We ran DFT (r2SCAN) on ordered YSi$_{0.5}$Ge$_{0.5}$ (C2/m) (2 + 2 superlattice) and found that its volume per atom is 22 Å³ per atom.
When PtCo$_{2}$Ti (P4/mmm) is calculated with DFT (r2SCAN) (remark: doubtful), the volume per atom is 13 Å³ per atom.
When Mo$_{2}$MnMgO$_{8}$ (P$\bar{1}$) (2 + 2 superlattice) is calculated with DFT-PBEsol (remark: not the ground state), the volume per atom is 11 Å³ per atom.
When InAuAgBa$_{2}$ (Pmmn) (2 + 2 superlattice) is calculated with PET-MAD-S 1.6 (machine-learned potential), the volume per atom is 31 Å³ per atom.
When GaAlCu$_{3}$NiHf$_{2}$ (P3m1) (1 + 1 superlattice) is calculated with DFT-PBEsol, the volume per atom is 15 Å³ per atom.
When MoTi$_{4}$ (I4/m) is calculated with DFT (r2SCAN), the volume per atom is 17 Å³ per atom.
We ran DFT (r2SCAN) on BiIn$_{2}$CuPd (P3m1) and found that its volume per atom is 22 Å³ per atom.
We ran hybrid DFT (HSE06) on ordered Sn$_{0.5}$Ge$_{0.5}$S$_{0.5}$Te$_{0.5}$ (R3m) and found that its volume per atom is 26 Å³ per atom.